Task: estimate the r2SCAN, against HSE06's band edges result for S_i in ordered Cd0.5Zn0.5SiP2 [#82].
Answer: donor ionization energy 1.62 eV and trap depth of the deepest defect level, relative to the nearest band edge 0.51 eV

Q: What does r2SCAN, against HSE06's band edges give for interstitial H in PaSbO5 [C2/c]?
A: The donor ionization energy is 0.85 eV, the trap depth of the deepest defect level, relative to the nearest band edge is 0.85 eV and the ΔE_form(H_i, q = +1) at the VBM is -2.07 eV.